DFT results

S_Se in tetragonal CdY2Se4 [I41/amd, No. 141] (substituted fraction x = 1/16) was studied in GGA-PBEsol, where its cell length a equals 8.198 Å, its length of lattice vector c equals 11.58 Å, its average distance from the dopant site to its 4 nearest neighbors equals 2.689 Å and its ΔV/V (per-atom volumes) equals -0.804 %.

A (010)-oriented surface of monoclinic SnInAg2 [P21/m, No. 11] (7.4 Å thick) was studied in GGA-PBEsol, where its average DOS within approximately ±0.2 eV of the Fermi level equals 0.406 states/eV per atom.

Within GGA-PBE, the (010) surface of Zr4CN3 [C2/m] (6.5 Å film) (remark: doubtful: it includes the strain energy of another functional's geometry) is found to have a surface energy of 2.92 J m-2.

trigonal ZrHf2S3Se3 [P3m1, No. 156] was studied in SCAN (remark: doubtful: it includes the strain energy of another functional's geometry), where its ΔE_f equals -1.64 eV/atom.